{"formula": "(N,N'-diisopropylacetamidinato)copper dimer adsorbed on bare Cu(111)", "case": "0.67 intact molecules per nm²", "xc": "rev-vdW-DF2", "shortest bond from adsorbate Cu to surface Cu [Å]": 2.60}